formula  symmetry  system  theory  nearest-neighbor Sr-As distance (charge state 0) [angstrom]  off-center distance of the Sr dopant, charge state 0 [angstrom]  nearest-neighbor Sr-As distance (charge state -1) [angstrom]  off-center distance of the Sr dopant, charge state -1 [angstrom]
luzonite Ga3AlAs4  P-43m  Sr on Ga's site, an ordered alloy  r2SCAN meta-GGA  2.85  0.52  2.85  0.59